Simulation summary

Calculations on an ordered monolayer of the phosphonic acid C6H6F9O3P (R-PO(OH)2 → RPO3H* + ½ H2, R = 1H,1H,2H,2H-perfluorohexyl) on pristine (0001) facet of Ru (2.65 molecules per nm², 1 per cell) with optB88-vdW on rev-vdW-DF2 geometries (remark: not checked against measurements) yield a SAM formation energy per molecule vs the unfunctionalized surface and gas-phase precursor (negative if exothermic) of -2.51 eV.
Calculations on an antiparallel bilayer of boron phosphide in Ab Ba stacking (sites lettered from the bottom, anions in capitals) with HSE06 on r2SCAN+rVV10 geometries (remark: not checked against measurements) yield a valence band maximum relative to the vacuum above (at 0.88 of the way from M to K) of -5.434 eV, a layer 1 character of the valence-band maximum (bottom layer = 1) of 50 %, a layer 2 character of the valence-band maximum (bottom layer = 1) of 50 %, a conduction band minimum relative to the vacuum above (at 0.88 of the way from M to K) of -4.116 eV, a fraction of the CBM probability density in layer 1 from the bottom of 50 % and a fraction of the CBM probability density in layer 2 from the bottom of 50 %.